DFT results

Within r²SCAN+D3(BJ), a (11-20) slab of InGa2BAs4 (space group R3m) (9.8 Å thick film) is found to have an ionization potential of 4.91 eV.
A (010) slab of TiAs2-type hafnium diantimonide (11.2 Å thick film) was studied in rev-vdW-DF2 (remark: doubtful: it includes the strain energy of another functional's geometry), where its γ_surf equals 0.96 J m⁻².
BaAgI3 (space group C2/m) was studied in GGA-PBEsol, where its conduction-band effective mass equals 0.28 mₑ.
Within r²SCAN, Mg5Ag6Al (space group C2/m) is found to have an a-axis lattice constant of 8.007 Å, a lattice constant b of 13.97 Å and a unit cell dimension c of 4.634 Å.
A neutral V_{Ti} center in Hf2Ti2C3N (space group R-3m) (pure-element reservoirs, 32-atom supercell) was studied in GGA-PBEsol, where its E_f equals 7.18 eV.
Within GGA-PBEsol, a slab cut parallel to the (11-20) plane of LaFe2Si (about 8 Å thick, orientation given in the ordered crystal's axes, with nickel in place of the outermost iron) is found to have a net spin moment of 0.37 Bohr magnetons per atom.
Ti2TaIr (space group P4/mmm) was studied in LDA, where its calculated electronic band gap equals 0.00 eV.
Within HSE06, a slab cut parallel to the (110) plane of LaNi3Zn2 (around 12 Å in thickness, indices relative to the ordered structure's axes) is found to have a calculated electronic band gap of 0.00 eV.
Cd substituting for Sb in a sheet of ScSbSe3 (1 in 4) was studied in GGA-PBEsol, where its substitution energy equals 0.19 eV.
Within GGA-PBEsol, Ba2RuInO6 (space group Fm-3m) (remark: not the ground state) is found to have a maximum local spin moment of 1.616 μB.
An In_{Pt} center in fluorite-type PtSn2 (1 out of 8) was studied in PET-MAD-S 1.6 (machine-learned potential), where its substitution energy equals 2.34 eV.
Within MACE-MPA-0 (machine-learned potential), an Ag_{Cu} center in MnCo2CuN (space group P2/m) (1 out of 6) is found to have a substitution energy of 0.25 eV.
Within r²SCAN, a (110) slab of Ag2PbBr4 (space group C2/m) (8.5 Å thick film) is found to have a γ_surf of 0.13 J m⁻².
A (100) slab of Fe2PdNi2 (space group P4/mbm) (6.7 Å thick film) was studied in PBEsol+SOC, where its E_vac − EF equals 4.47 eV.
A slab cut parallel to the (001) plane of Pd2Ni (roughly 12 Å in thickness, a {110} face of the cubic parent, outermost palladium substituted with rhodium) was studied in PBEsol+DMFT, where its largest long-lived d-shell local moment in the paramagnetic state equals 0.680 μB, its largest instantaneous d-shell magnetic moment equals 1.334 μB and its m*/m_band equals 1.872.
A (110) slab of Pt2ZnSi2 (space group C2/m) (4.1 Å thick film) was studied in GGA-PBEsol, where its ⟨dNN⟩ equals 2.343 Å, its film thickness (nucleus to nucleus) equals 3.192 Å and its smallest interatomic separation equals 2.295 Å.